DFT results

Compound  Space group  System  Functional  Remark  Formation energy [eV]
Ag15In4Sn  P4/mmm, #123  neutral indium monovacancy (V_In) (site 1 of 2), vs. pure elements, 40 atoms/cell  PET-OMat-S (machine-learned potential)  -  0.7
Mg14GaSn  P-6m2  neutral Mg interstitial, 32-atom cell, from the pure elements  MACE-MPA-0 (machine-learned potential)  doubtful: a label or description may not fit the structure that was computed  1.3
FeSSe  P21/c, #14  neutral selenium on the sulfur site (Se_S), vs. pure elements, 24 atoms/cell  DFT (LDA)  doubtful: it includes the strain energy of another functional's geometry  0.4
C2InNb4Si  P-6m2, #187  neutral indium monovacancy (V_In), vs. pure elements, 32 atoms/cell  DFT-r2SCAN  -  2.4
In5AlAs6  P31m  neutral As vacancy (site 3 of 3), 36-atom cell, from the pure elements  DFT-r2SCAN  doubtful  2.8
AlC2Hf  P4/mmm, #123  neutral carbon monovacancy (V_C) (next to 4 Al and 2 Hf), vs. pure elements, 32 atoms/cell  PET-OMAD-S (machine-learned potential)  -  -2.8
LuO3Y  R3c, #161  neutral yttrium on the lutetium site (Y_Lu), vs. pure elements, 30 atoms/cell  DFT-PBEsol  -  -0.1
CaNi3Si2  P6/mmm, #191  neutral interstitial nitrogen (N_i), vs. pure elements, 36 atoms/cell  TM  doubtful: it includes the strain energy of another functional's geometry  0.3
As2Ga3InN2  Pm, #6  neutral native arsenic interstitial (As_i), vs. pure elements, 32 atoms/cell  r2SCAN+SOC  doubtful: it includes the strain energy of another functional's geometry  1.6
NbN (niobium mononitride)  P-62m, #189  neutral niobium monovacancy (V_Nb) (3-fold site), 36-atom supercell, N-rich conditions  PET-MAD-S 1.6 (machine-learned potential)  -  2.2
C3Hf2NV2  Pmmm, #47  neutral interstitial hydrogen (H_i), vs. pure elements, 32 atoms/cell  MS1  doubtful: it includes the strain energy of another functional's geometry  1.6
Fe8Mo3Ru  P3m1, #156  neutral iron monovacancy (V_Fe) (site 2 of 4), vs. pure elements, 36 atoms/cell  DFT-PBEsol  -  2.1
Rb3PtH5  P4/mbm  neutral H vacancy (6-fold site), 36-atom cell, from the pure elements  DFT-r2SCAN  -  1.1
NbScSi  I4/mmm, #139  neutral scandium on the niobium site (Sc_Nb), vs. pure elements, 30 atoms/cell  DFT-r2SCAN  -  0.1
Co3VZr2  R-3m, #166  neutral vanadium monovacancy (v_V), vs. pure elements, 24 atoms/cell  PET-OMat-S (machine-learned potential)  -  1.9
Hf3Ru2Ta  P4/mmm, #123  neutral tantalum monovacancy (V_Ta), vs. pure elements, 24 atoms/cell  DFT-PBEsol  -  2.0
Hf2MoRu  P4/mmm, #123  neutral hafnium on the ruthenium site (Hf_Ru), vs. pure elements, 32 atoms/cell  MACE-MPA-0 (machine-learned potential)  -  2.1
Ag2Pt3  P1, #1  neutral silver monovacancy (V_Ag) (site 2 of 4), 30-atom supercell, Pt-rich conditions  DFT-HSE06  doubtful: it includes the strain energy of another functional's geometry  1.2
PdSnTi6  Pm-3, #200  neutral titanium monovacancy (V_Ti), vs. pure elements, 32 atoms/cell  r2SCAN+D3(BJ)-ATM+SOC  doubtful: it includes the strain energy of another functional's geometry  2.5
La6RhZn2  P-62m, #189  neutral rhodium on the zinc site (Rh_Zn), vs. pure elements, 27 atoms/cell  DFT-PBEsol  -  -0.8
Mg3Ni4Sc  P4/mmm, #123  neutral nickel monovacancy (V_Ni) (next to 8 Mg and 6 Ni), vs. pure elements, 32 atoms/cell  DFT-r2SCAN  -  0.5
TiWPt2Al4  Pmm2  neutral Pt-on-Al antisite (site 4 of 4), 32-atom cell, from the pure elements  OFR2  doubtful: it includes the strain energy of another functional's geometry  0.5
CdMgSe4Zn2  P3m1, #156  neutral cadmium on the magnesium site (Cd_Mg), vs. pure elements, 32 atoms/cell  DFT-PBEsol  -  1.3
Ba2F2GeTe2  P-4m2, #115  neutral barium monovacancy (V_Ba), vs. pure elements, 28 atoms/cell  DFT-HSE06  doubtful: it includes the strain energy of another functional's geometry  4.5